Computed values

Crystal; System; Functional; Remark; Result
2H-MoTe2:Nb (P63/mmc, [Nb] = 2.6×10²⁰ cm⁻³, 2% of Mo sites); layered bulk crystal, periodic neutral dopants, pristine r2SCAN+rVV10 cell, no SOC; LAK on r2SCAN+rVV10 geometries; the same calculation in HSE06 missed its lab check; "optical effective mass along c (undoped host with as many holes in rigid bands) 1.71 m_e; optical effective mass perpendicular to c (undoped host with as many holes in rigid bands) 0.971 m_e"
α-Ga2O3 (R-3c) with Ge on 6.25% of the Ga sites (2.6×10²¹ cm⁻³); periodic array of neutral dopants, at the undoped r2SCAN lattice, no spin-orbit coupling; TASK on r2SCAN geometries; the same calculation in HSE06 missed its lab check; "optical effective mass along c (undoped host with as many electrons in rigid bands) 0.567 m_e; optical effective mass perpendicular to c (undoped host with as many electrons in rigid bands) 0.526 m_e"
GaN (P63mc) at a doping level of 1.2×10²¹ cm⁻³ (2.78% substitution of Ga by Hf); without spin-orbit coupling, periodic arrangement of neutral dopant atoms, undoped bulk r2SCAN cell dimensions; r²SCAN; the same calculation in HSE06 missed its lab check; "optical effective mass along c (undoped host with as many electrons in rigid bands) 0.429 m_e; optical effective mass perpendicular to c (undoped host with as many electrons in rigid bands) 0.482 m_e"
anatase TiO2 (I41/amd) containing 1.8×10²¹ cm⁻³ substitutional H on O sites (3.12% site fraction); without spin-orbit coupling, periodic arrangement of neutral dopant atoms, undoped bulk r2SCAN cell dimensions; TASK on r2SCAN geometries; the same calculation in HSE06 missed its lab check; "optical effective mass along c (undoped host with as many electrons in rigid bands) 13.3 m_e; optical effective mass perpendicular to c (undoped host with as many electrons in rigid bands) 0.774 m_e"
Si3Ge in the P-4m2 structure with 1.56% substitution of Ge by Sb (1.9×10²⁰ cm⁻³); chemically ordered alloy, periodic neutral impurities, r2SCAN lattice of the undoped host, spin-orbit coupling neglected; LAK on r2SCAN geometries; the same calculation in HSE06 missed its lab check; "optical effective mass along c (undoped host with as many electrons in rigid bands) 0.315 m_e; optical effective mass perpendicular to c (undoped host with as many electrons in rigid bands) 0.557 m_e"
InAlP2 in the P-4m2 structure with 6.25% substitution of Al by Zn (6.8×10²⁰ cm⁻³); chemically ordered alloy, periodic neutral impurities, r2SCAN lattice of the undoped host, spin-orbit coupling neglected; r²SCAN; the same calculation in HSE06 missed its lab check; "optical effective mass along c (undoped host with as many holes in rigid bands) 0.747 m_e; optical effective mass perpendicular to c (undoped host with as many holes in rigid bands) 0.625 m_e"
S-doped InN (P63mc, 1.39% of N sites substituted, 4.5×10²⁰ cm⁻³); without spin-orbit coupling, periodic arrangement of neutral dopant atoms, undoped bulk r2SCAN cell dimensions; r²SCAN; the same calculation in HSE06 missed its lab check; "optical effective mass along c (undoped host with as many electrons in rigid bands) 0.314 m_e; optical effective mass perpendicular to c (undoped host with as many electrons in rigid bands) 0.344 m_e"
1.4×10²¹ cm⁻³ Cd-doped GaAlAs2 (P-4m2 host, Al-site dopant fraction 12.5%); chemically ordered alloy, periodic neutral impurities, r2SCAN lattice of the undoped host, spin-orbit coupling neglected; r²SCAN; the same calculation in HSE06 missed its lab check; "optical effective mass along c (undoped host with as many holes in rigid bands) 0.510 m_e; optical effective mass perpendicular to c (undoped host with as many holes in rigid bands) 0.510 m_e"